We ran DFT (PBEsol) on TaCo3 (R-3m, no. 166) and found that its rigidity modulus is 142 GPa and its tensile modulus is 363 GPa.
We ran DFT (r2SCAN) on Rb3(CO3)F (R-3c, no. 167) and found that its rigidity modulus is 12 GPa and its tensile modulus is 31 GPa.
We ran DFT (r2SCAN) on La12Ni6Zn (Im-3, no. 204) and found that its rigidity modulus is 13 GPa and its tensile modulus is 35 GPa.
When ScCoSi3 (Cmmm, no. 65) is calculated with DFT (r2SCAN), the rigidity modulus is 79 GPa and the tensile modulus is 200 GPa.
We ran r2SCAN+U on CuMn2O6 (P-31m, no. 162) and found that its rigidity modulus is 76 GPa and its tensile modulus is 199 GPa.
We ran DFT (r2SCAN) on In2Bi (P63/mmc) and found that its rigidity modulus is 6 GPa and its tensile modulus is 17 GPa.
We ran DFT (r2SCAN) on MAX-phase Mo2GaC and found that its rigidity modulus is 103 GPa and its tensile modulus is 263 GPa.
We ran DFT (r2SCAN) on CaMnGe (P4/nmm, no. 129) and found that its rigidity modulus is 44 GPa and its tensile modulus is 105 GPa.
We ran DFT (r2SCAN) on CsBaPS4 (Pnma, no. 62) and found that its rigidity modulus is 10 GPa and its tensile modulus is 27 GPa.
When TiSe (Pnma) is calculated with r2SCAN+rVV10, the rigidity modulus is 71 GPa and the tensile modulus is 175 GPa.
We ran DFT (r2SCAN) on alpha-Y2TiO5 and found that its rigidity modulus is 72 GPa and its tensile modulus is 185 GPa.
When lithium calcium orthophosphate (P6_1, no. 169) is calculated with DFT (r2SCAN), the rigidity modulus is 47 GPa and the tensile modulus is 117 GPa.